First-principles data

Task: estimate the HSE03 result for cadmium(II) sulfide [I4̄m2] (in the MnS lattice).
Answer: CBM effective mass 0.17 m₀
Measurements on unstrained CdS (phase not stated) find an electron mass of 0.21 m_e (averaged effective mass).

Q: What does SOGGA give for C₂₂H₂₄S₂ [P1̄] (P = 1.5 GPa) (remark: doubtful)?
A: The CBM effective mass is 4.46 m₀.

Q: What does DFT (r2SCAN) give for CuFr₄Br₃ [Cmmm]?
A: The CBM effective mass is 0.55 m₀.

Task: estimate the rev-vdW-DF2+SOC result for InIrZrMg [F4̄3m].
Answer: CBM effective mass 1.12 m₀

Q: What does GFN1-xTB (tight binding) give for ordered Ge₀.₁₂₅Si₀.₈₇₅ [Cm] ((010)-plane biaxial strain: +0.8%) (remark: doubtful)?
A: The CBM effective mass is 0.33 m₀.

Q: What does hybrid DFT (HSE06) give for C4H7BrINSe2 [Cc] (on the lattice of C4H7BrINS2)?
A: The CBM effective mass is 3.24 m₀.

Q: What does DFT-PBEsol give for AlIn₅As₂P₄ [P1] ((010)-plane biaxial strain: +1%)?
A: The CBM effective mass is 0.05 m₀.

Q: What does rev-vdW-DF2 give for cotunnite (PbCl2) [Pnma]?
A: The CBM effective mass is 0.94 m₀.

Q: What does r2SCAN+D3(BJ) give for C₁₂H₁₀As₂Te₂ [P1]?
A: The CBM effective mass is 2.16 m₀.

Q: What does DFT (LDA) give for Al₆PAs₂Sb₃ [Cm]?
A: The CBM effective mass is 0.12 m₀.

Task: estimate the rMGGAC result for NaB₆C [Amm2] ((001)-plane biaxial strain: +3%).
Answer: CBM effective mass 0.36 m₀

Task: estimate the DFT (r2SCAN) result for BWO [Aea2] (under biaxial strain of -4.5% in the (001) plane, other dimensions fixed) (remark: doubtful).
Answer: CBM effective mass 1.60 m₀